Calculated properties

Task: estimate the DFT-r2SCAN result for a Ga atom (with a share of the trapped electrons; neighbours O at 1.87, 1.87 and 1.93 Å; nearest metal In at 2.59 Å; 1.82 Å from the defect) at an O vacancy (charge 0; the missing O was bonded to 3 In and 1 Ga; nearest metals In at 1.5 Å, Ga at 1.8 Å, In at 2.6 Å, In at 2.7 Å and Ga at 3.2 Å) in a-InGaZnO4 at a low density of 5.53 g/cm³ (remark: a learned potential made the glass; includes a lasting rearrangement of the glass).
Answer: defect-induced increase in the s-electron population of the atom's sphere 0.10